GGA-PBEsol run on MnCaSb2(1 0 1) (#129), 7.9-Å-thick slab (remark: not the ground state) finished: magnetic moment = 0.56 μB/atom
r²SCAN run on Pd4AgO8 (C2/m), (110) surface, 5.2 Å film finished: calculated electronic band gap = 0.00 eV
PET-OMAD-S (machine-learned potential) run on RhIn2 (P-62m) finished: bulk modulus B_0 = 108 GPa
r²SCAN run on Y3Pt2PdIn2Sn (Amm2), (010) surface, 6.6 Å film (remark: doubtful) finished: density of states within about 0.2 eV of the Fermi energy = 0.865 states/eV per atom
GGA-PBEsol run on CuNa5As2 (#12) finished: E_onset (α = 10 μm⁻¹) = 1.558 eV, 589 nm reflectivity = 38.24 %, real refractive index (589 nm) = 3.605, imaginary part of the refractive index at 589 nm = 1.464, real refractive index (193 nm) = 0.812, imaginary part of the refractive index at 193 nm = 1.643
rVV10 run on CoAsO4 (C2/m), sheet, 4 layers finished: energy of cleavage = 0.43 J m-2
GGA-PBEsol run on AlCu4Ca2Ge3 (#21), Mn_Cu center (site 3 of 3), substituted fraction x = 1/12 finished: density of states within about 0.4 eV of the Fermi energy = 0.420 states/eV per atom, spin polarization ratio near the Fermi energy = -2.55 %, maximum atom-resolved spin moment = 2.594 μ_B
GGA-PBEsol run on YAgS2 (P2/m), (100) surface, 6.5 Å film finished: E_vac − E_CBM = 3.21 eV
r²SCAN run on Sn2InY2(1 0 0) (#127), 3.9-Å-thick slab (remark: doubtful) finished: density of states within about 0.2 eV of the Fermi energy = 0.809 states/eV per atom
DSH run on MgBaS2O8 (#148), Se_S center, substituted fraction x = 1/8 finished: calculated maximum bandgap in the neighbourhood of the Fermi energy = 9.819 eV, calculated HOMO-LUMO gap = 9.819 eV
HSE12 run on ZnNiBe6(11-20) (#166), 3.7-Å-thick slab finished: E_vac − E_F = 5.01 eV
r²SCAN run on Rh2Ti2Y(1 0 0) (#139), 4.2-Å-thick slab finished: specific surface energy = 1.71 J m-2
GGA-PBEsol run on CaPd6Sn6 (C2/m), In substituting for Sn (site 2 of 3), 1 in 12 finished: ΔE_sub = -0.02 eV
GGA-PBEsol run on RuScSr2O6 (#148), F_O center, substituted fraction x = 1/18 (remark: not the ground state; doubtful: two programs disagree under PBEsol) finished: density of states within about 0.4 eV of the Fermi energy = 0.248 states/eV per atom, spin polarization ratio near the Fermi energy = -39.01 %, net spin magnetisation per cell = 7.996 μ_B
GGA-PBEsol run on RuTaSi (#11) finished: formation energy per atom = -0.67 eV per atom
PBEsol+DMFT run on Sr2FeAs2O6 (C2/m), neutral O interstitial, 33-atom cell finished: largest persistent d-electron local moment in the paramagnet = 3.867 μ_B, largest unscreened (instantaneous) d-shell local moment = 3.887 μ_B